Formula & Symmetry & Case & Theory & Result \\
\hline
YW2MoO8 & P2/c & - & r2SCAN+U & max. atomic moment 1.70 μ_B; magnetisation μ0M 0.00 T; ferromagnetic stabilization energy relative to the lowest competing magnetic order -1 meV per magnetic atom \\
NaSrSb & P-62m & (10-11) face & r2SCAN meta-GGA & surface formation energy 0.6 J m-2 \\
MgHg3Te4 & I-42m & - & r2SCAN+rVV10 & total magnetic moment per atom 0.0 μB per atom \\
HfW2B4 & Immm & (0 1 5) face & r2SCAN meta-GGA & surface formation energy 2.5 J m-2 \\